We ran r2SCAN on NaCdOF in P4/nmm and found that its V/N is 12.7 Å3/atom. When KAg2NbS4 in I-42m is calculated with HSEsol, the V/N is 24.6 Å3/atom. We ran PBE on Y2Mg7S10 in P-1 and found that its V/N is 19.9 Å3/atom. When W2CoIr4Ga in P4/mmm is calculated with r2SCAN, the V/N is 14.2 Å3/atom.